DFT results

[GGA-PBE] TaVN2 [Amm2]: electronic density of states near the Fermi level (within about 0.2 eV) = 0.106 states/eV per atom
[TPSS] Ta [Im-3m], +4.5% biaxial strain in the (110) plane, other dimensions held: electronic density of states near the Fermi level (within about 0.2 eV) = 1.496 states/eV per atom, Fermi-surface average of vF = 5.282 10⁵ m/s, E_strain = 92.87 meV atom⁻¹, mean in-plane stress (negative in compression) = 16.61 GPa
[AM05] MgAu3 [Cmmm] (remark: doubtful): electronic density of states near the Fermi level (within about 0.2 eV) = 0.347 states/eV per atom, Fermi-surface average of vF = 9.376 10⁵ m/s
[r2SCAN meta-GGA] Cu4SbAs [P4mm]: electronic density of states near the Fermi level (within about 0.2 eV) = 0.324 states/eV per atom
[r2SCAN meta-GGA] MnFe2Co [P2/m], -2% biaxial strain parallel to (001): electronic density of states near the Fermi level (within about 0.2 eV) = 0.648 states/eV per atom, Fermi-surface average of vF = 3.237 10⁵ m/s, degree of spin polarisation around EF = -33.98 %, maximum local spin moment = 3.120 μB
[DFT-LDA] Mn3IrAl3Sn [P-6m2], -1.6% biaxial strain parallel to (0001) (remark: doubtful): electronic density of states near the Fermi level (within about 0.2 eV) = 0.752 states/eV per atom, degree of spin polarisation around EF = 29.50 %
[r²SCAN+SOC] In2Ga2AsSb3 [Imm2], at a pressure of 0.5 GPa: electronic density of states near the Fermi level (within about 0.2 eV) = 0.444 states/eV per atom
[GGA-PBEsol] Zn3P2 [Pn-3m], at 4 GPa: electronic density of states near the Fermi level (within about 0.2 eV) = 0.125 states/eV per atom
[GGA-PBE] HfVMn [Imma], +1% uniaxial strain parallel to [001]: electronic density of states near the Fermi level (within about 0.2 eV) = 0.656 states/eV per atom, E_strain = 0.714 meV atom⁻¹, uniaxial stress (+ tensile, − compressive) = 1.552 GPa
[GGA-PBEsol] anti-CdI2-type tungsten hemicarbide, (0001) biaxial strain, ε∥ = +1.6%, ε⊥ = 0: electronic density of states near the Fermi level (within about 0.2 eV) = 0.468 states/eV per atom, Fermi-surface average of vF = 6.792 10⁵ m/s, E_strain = 13.49 meV atom⁻¹, mean in-plane stress (negative in compression) = 10.37 GPa
[rev-vdW-DF2] NbMoS4 [P-6m2], +0.75% uniaxial strain parallel to [11-20]: electronic density of states near the Fermi level (within about 0.2 eV) = 0.445 states/eV per atom, E_strain = 0.600 meV atom⁻¹, uniaxial stress (+ tensile, − compressive) = 1.301 GPa
[r2SCAN meta-GGA] InAlNSb [R3m]: electronic density of states near the Fermi level (within about 0.2 eV) = 0.214 states/eV per atom
[AM05] Ta2Nb3C5 [R-3m], on the lattice of Ta2Nb3N5: electronic density of states near the Fermi level (within about 0.2 eV) = 0.354 states/eV per atom
[r2SCAN meta-GGA] Ir3Al [Pm-3m]: electronic density of states near the Fermi level (within about 0.2 eV) = 0.992 states/eV per atom, Fermi-surface average of vF = 3.460 10⁵ m/s
[optB88-vdW] SrTi2HfO6 [R32]: electronic density of states near the Fermi level (within about 0.2 eV) = 0.417 states/eV per atom, degree of spin polarisation around EF = 48.01 %, maximum local spin moment = 0.651 μB
[GGA-PBEsol] BaAl2SnO6 [P4/mmm]: electronic density of states near the Fermi level (within about 0.2 eV) = 0.256 states/eV per atom
[r2SCAN meta-GGA] Ta2VW3 [Cmmm]: electronic density of states near the Fermi level (within about 0.2 eV) = 0.744 states/eV per atom
[DFT-LDA] bct elemental tin [I4/mmm]: electronic density of states near the Fermi level (within about 0.2 eV) = 0.515 states/eV per atom, Fermi-surface average of vF = 15.63 10⁵ m/s, GH = 8.07 GPa, VRH Young's modulus = 23.09 GPa, elastic stiffness coefficient c11 = 69.24 GPa, elastic stiffness coefficient c12 = 57.34 GPa; vs observed: Sn (I41/amd): shear modulus 19 GPa (single crystal), Young's modulus 55 GPa (298 K)
[GGA-PBEsol] W2MoSi6 [C2/m], +0.5% biaxial strain in the (001) plane (remark: doubtful: the average over energy may be far from the value at the Fermi level itself, and can even change the other way): electronic density of states near the Fermi level (within about 0.2 eV) = 0.088 states/eV per atom
[GGA-PBE] B2 ScRu [Pm-3m], -3.6% uniaxial strain along [001], other dimensions held: electronic density of states near the Fermi level (within about 0.2 eV) = 0.904 states/eV per atom, Fermi-surface average of vF = 5.164 10⁵ m/s, E_strain = 18.34 meV atom⁻¹, uniaxial stress (+ tensile, − compressive) = -9.955 GPa
[GGA-PBEsol] Bi2RuFeO6 [R3], -2% biaxial strain parallel to (0001) (remark: doubtful: the average over energy may be far from the value at the Fermi level itself, and can even change the other way): electronic density of states near the Fermi level (within about 0.2 eV) = 0.667 states/eV per atom
[GGA-PBEsol] YLi2B2C [I4/mmm]: electronic density of states near the Fermi level (within about 0.2 eV) = 0.314 states/eV per atom, isotropically averaged Drude plasma energy = 4.023 eV, ωp (basal plane) = 4.546 eV, unscreened plasma frequency along c = 2.684 eV, (ρλ)_avg over directions = 16.32 10⁻¹⁶ Ω m², in-plane ρ0 × λ (⊥ c) = 12.97 10⁻¹⁶ Ω m²
[AM05] BaYAs [I4/mmm], +2% biaxial strain in the (110) plane, other dimensions held: electronic density of states near the Fermi level (within about 0.2 eV) = 1.018 states/eV per atom, E_strain = 10.16 meV atom⁻¹, mean in-plane stress (negative in compression) = 2.731 GPa
[WC] NiRh2 [I4/mmm], fixed NiCu2 cell: electronic density of states near the Fermi level (within about 0.2 eV) = 1.408 states/eV per atom, Fermi-surface average of vF = 4.054 10⁵ m/s